DFT results

- Pca2₁ Hf0.5Zr0.5O2 with 18.8% Sn on the cation sites, stress-free, one quasi-random Hf13Zr13Sn6O64 cell, uniform polarization reversal through the tetragonal structure: HSE06 on r2SCAN+rVV10 geometries (remark: not checked against measurements) switching barrier 46.8 meV per formula unit
- amorphous In-Zn oxide (In:Zn = 5:1), O atom (bonded to 4 In; 2.95 Å from the defect) at interstitial H (charge +1; as a hydroxyl; nearest metals In at 2.6 Å, In at 2.7 Å, In at 2.9 Å, In at 3.0 Å and In at 3.2 Å): r2SCAN meta-GGA (remark: not checked against measurements; a learned potential made the glass; without the cell's charged background, about 0.2 eV higher per unit of positive charge; with the core hole its sign may differ) initial-state O 1s binding-energy shift (relative to its element's mean in the defect-free film) -0.04 eV, initial-state O 1s binding-energy shift (relative to the same atom without the defect) 0.14 eV
- the reaction SiBrI* → SiBr* + I* on Si-terminated NbSi2(10-12): harmonic transition-state theory on r2SCAN+rVV10//rev-vdW-DF2 (remark: the same calculation in rev-vdW-DF2 missed its lab check on barriers; the saddle has no imaginary mode on a rigid slab; the surface itself rearranges) log10 of the forward rate constant in s⁻¹ (200 °C) 13.0, log10 of the forward rate constant in s⁻¹ (300 °C) 13.1, log10 of the forward rate constant in s⁻¹ (400 °C) 13.1, log10 of the backward rate constant in s⁻¹ (300 °C, per site at unit coverages) 3.6
- rutile-type TiO2 with 1 Er and 1 Ta substituted on the Ti sublattice per 8-formula-unit cell, lowest arrangement found, stress-free, space group Cm, the ideal rutile cell's axes a ≤ b: DFT-LDA (remark: not checked against measurements; the cell is polar, so this may be a frozen ferroelectric's response; undoped rutile TiO2 comes out much too soft; includes local shifts around the defects) ionic polarization from formal charges 3.0 μC/cm²